Simulation summary

Formula	Symmetry	Functional	Remark	ΔH_f [eV/atom]
Ba2Bi2O5	P21/c	LDA	doubtful: it includes the strain energy of another functional's geometry	-2.18
Al4CN2Se	#121	PBEsol+D3(BJ)	-	-0.79
CsClF2	#166	RPA@r2SCAN	-	-1.74
SrCaCuN	Cmcm	r2SCAN	-	-0.50
Ca2BiSbO6	#148	LDA	-	-2.38
Mg3Cu3P4	#215	r2SCAN	-	-0.26
YSi3	#139	HSE06	-	-0.36
Sc3NiCu2Al3	#189	PBEsol	-	-0.55
Fe4NiGa5	P4/mmm	r2SCAN	doubtful: it includes the strain energy of another functional's geometry	0.02
AgCo2AlTe4	I-42m	HSE06	not the ground state; doubtful: it relaxed to a cell whose proportions differ from the given one's by over 8%	0.06
CaAg2Se2	#164	RPA@r2SCAN	-	-0.97
Zr2ZnAl	Pmmm	RPA@r2SCAN	-	-0.36